Compound & Space group & Case & Method & Remark & Result \\
\hline
HfO$_{4}$Zr & Pc, #7 & nearest-neighbor Sc$_\text{Hf}$–V$_\text{O}$ pair, O position, neighbour shell 2 Hf + 2 Zr averaging 2.19 Å, spin moment 1 μB at q = 0, 0 μB at q = -1, metastable at q = 0 & HSE06 & - & E(0/-1) - E$_{VBM}$ 4.09 eV; E$_{CBM}$ - E(0/-1) 1.53 eV \\
4H-CSi & P6$_{3}$mc, #186 & nearest-neighbor Al$_\text{Si}$–Si$_\text{C}$ pair, on the quasi-cubic site of C and the quasi-cubic site of Si, net spin 0 μB at charge +1 and 1 μB at charge 0 & DD-r2SCAN & - & E(+1/0) - E$_{VBM}$ 0.79 eV; E$_{CBM}$ - E(+1/0) 2.72 eV \\
rhombohedral BaO$_{3}$Ti & R3m, #160 & point defect Ir$_\text{Ba}$ & G0W0@r2SCAN + r2SCAN relaxation energies & spin-orbit coupling matters here, and is left out; less sure for a partly filled d or f shell; the host's gap is unsure; not converged with the cell's size; not checked against measurements & E(+5/+4) - E$_{VBM}$ 0.74 eV; E(+4/+3) - E$_{VBM}$ 0.90 eV; E(+3/+1) - E$_{VBM}$ 1.18 eV \\
gold adatom on a single layer of BiOCl in vacuum, with no substrate & - & - & r2SCAN+rVV10 & a shallow level, mostly set by the cell's size; depends on the cell's size; the same atoms are lower as another defect; one charge is never the lowest in HSE06 (negative U); such values missed their lab check & E(+1/0) - E$_{VBM}$ 3.06 eV; E$_{CBM}$ - E(+1/0) 0.14 eV; (+1/0) transition level referenced to vacuum -4.65 eV \\
AlGaSb$_{2}$ & P$\bar{4}$m2, #115 & point defect Cu$_\text{Ga}$, ordered alloy & HSE06 & spin-orbit coupling matters here, and is left out; may be too deep; less sure for a partly filled d or f shell; this method missed its lab check & E(-1/-2) - E$_{VBM}$ 0.47 eV; E$_{CBM}$ - E(-1/-2) 0.62 eV \\
InGaZnO4 & P2/m & Al on Ga's site next to interstitial F, with its cations ordered, net spin 3 μB at charge +2 and 2 μB at charge +1 & DD-r2SCAN & the same atoms are lower as another defect & E(+2/+1) - E$_{VBM}$ 0.67 eV; E$_{CBM}$ - E(+2/+1) 3.41 eV \\
β-Ga$_{2}$O$_{3}$ & C2/m, #12 & point defect Na$_\text{Ga}$, on Ga bonded to 6 O at 2.00 Å on average, magnetization 0 μB per cell at charge 0 and 1 μB per cell at charge -1 & DD-r2SCAN & - & E(0/-1) - E$_{VBM}$ 1.70 eV; E$_{CBM}$ - E(0/-1) 3.84 eV \\
Sb_i in amorphous Si$_{3}$N$_{4}$ & - & average of the lowest-energy sites of the cells & r²SCAN & not checked against measurements; a learned potential made the glass; charge or spin leaves the guest in some cells; the guest binds to a flaw of the glass in some cells & E(+1/0) - E$_{VBM}$ 1.62 eV \\